Calculated properties

At the HSE06 level, rhombohedral copper aluminum diselenide (#160) (remark: doubtful: it includes the strain energy of another functional's geometry) shows a formation enthalpy of -0.7 eV/atom. At the SCAN+rVV10 level, Zr2N2Te (Immm) (remark: doubtful: it includes the strain energy of another functional's geometry) shows a formation enthalpy of -1.7 eV/atom. At the r2SCAN level, rhombohedral MoFeIrSn (#160) shows a formation enthalpy of 0.1 eV/atom. At the PBEsol level, hexagonal strontium oxide (#194) shows a formation enthalpy of -2.8 eV/atom. As measured, SrO (Fm-3m) has a formation enthalpy of -141.2 kcal/mol.